Crystal & Symmetry & System & Theory & Remark & Local spin population from Voronoi analysis [electrons] \\
\hline
4H-SiC & P63mc & O on C's site next to interstitial O, 4H polytype, charge +1, spin 1/2, on the hexagonal site of C, about Cs symmetry, nucleus: Si with 4 C at 1.88 to 1.90 Å, 3.05 Å from the atom with the most spin, mean of 2 alike & r²SCAN on HSE06 geometries & this charge is never the stable one & 0.008 \\
silicon & - & Y_{i} defect, charge +1, spin 1, about C3v symmetry, nucleus: Si with 4 Si at 2.33 to 2.50 Å and 1 Y at 2.87 Å, 2.87 Å from the atom with the most spin, mean of 3 alike & PBEsol on HSE06 geometries & the ground state is unsure & 0.093 \\